DFT results

crystal & space group & case & method & remark & result \\
\hline
BAs & F-43m & Fe on B's site at the B core of the 30° Shockley partial, Burgers vector 1/6⟨112⟩, line along ⟨110⟩, glide plane (111), core structure: glide set, with its core atoms paired along the line, one defect per 13.5 Å of line & r2SCAN meta-GGA & this method missed its lab check in Si; an electronic state is unsure & segregation energy to the dislocation with E$_{F}$ at VBM + 0.11 eV, sign chosen so that positive means attraction 1.17 eV; segregation energy to the dislocation with E$_{F}$ at VBM + 0.7 eV, sign chosen so that positive means attraction 1.12 eV \\
regular La-O bond near the a-La$_{2}$O$_{3}$/a-HfO$_{2}$ interface & - & 0.9 Å into the amorphous HfO2 from interface 1, total charge 0, reaction: La-O + H2 → La-H + H-O & RPBE + transition-state theory with a kT/h prefactor & one path at one site in one model; the H2 is bound to the site; not checked against measurements & log10(k$_{f}$/s⁻¹) with zero-point energy correction at 125 °C 7.6; log10(k$_{f}$/s⁻¹) with zero-point energy correction at 400 °C 10.0; log10(k$_{rev}$/s⁻¹) with zero-point energy correction at 125 °C 10.6; log10(k$_{rev}$/s⁻¹) with zero-point energy correction at 400 °C 11.8 \\
GaN & - & Ca$_{Ga}$-Mg$_{Ga}$ associate, charge 0, spin 1, about C1 symmetry, nucleus: N with 2 Ga at 1.93 Å, 1 Mg at 2.09 Å and 1 Ca at 2.23 Å, with the most spin & PBEsol on HSE06 geometries & - & ¹⁴N Fermi contact hyperfine constant 6.96 MHz; dipolar hyperfine coupling T of ¹⁴N (A∥ = A$_{iso}$ + 2T) 12.0 MHz; quadrupolar coupling constant C$_{Q}$ for nitrogen-14 2.33 MHz; Voronoi spin population of the atom 0.531 electrons \\
4-atom Re cluster on the Mo(110) surface & - & lowest in energy among the heaped or upright isomers & r2SCAN+rVV10 & - & shortest intracluster Re–Re distance 2.40 angstrom; nearest-neighbor distance to a surface Mo atom 2.44 angstrom; Q$_{Bader}$ of the cluster -0.94 e; cluster-projected net spin moment, Hirshfeld scheme 0.0 μ_B; cluster adhesion energy referenced to the unrelaxed gas-phase cluster in its supported shape (positive means bound) 15.67 eV \\